Calculated properties

Q: What does a mean-field microkinetic model on rev-vdW-DF2 (worse than guessing on published processes) give for thermal ALD of Ni on Ni(111) from Ni(tmeda)Cl2, then (CH3)3CNH2 (doses: 10 Pa for 2 s then 100 Pa for 10 s, with 5 s purges, tmeda: tetramethylethylenediamine) (remark: this model missed its lab check; the model has no sink for the precursor's carbon, so any that stays limits growth; no growth of Ni; that may be false, as this functional puts deposition too far uphill)?
A: The net GPC (Ni, 200 °C) is 0.00 atoms/nm² and the net GPC (Ni, 300 °C) is 0.0082 atoms/nm².